First-principles data

r²SCAN+D3(BJ) run on ZrTiSn2S8 (space group P2/m), Sb at the S position (Sb_S) (next to 2 Sn and 1 Zr), 1 in 16 finished: substitution energy = 1.9 eV